| crystal | space group | functional | remark | SnSi2–CSi2 mixing energy (Cm endmembers as reference) [meV atom⁻¹] |
|---|---|---|---|---|
| SnCSi4 | P1, No. 1 | revPBE | doubtful: it includes the strain energy of another functional's geometry | 50.44 |